Simulation summary

Crystal, System, Method, Remark, ¹⁷O QCC (C_Q) [MHz]
non-crystalline InGaZnO₄, "O atom (bonded to 1 In, 1 Ga and 2 Zn; 3.28 Å from the defect) at an O vacancy (charge 0; the missing O was bonded to 1 In, 1 Ga and 1 Zn; nearest metals Ga at 1.8 Å, In at 2.1 Å, Zn at 2.4 Å, Ga at 2.8 Å and Ga at 3.2 Å)", LAK on r2SCAN geometries, such values missed their lab check; a learned potential made the glass; it may ionize in a larger cell, 1.70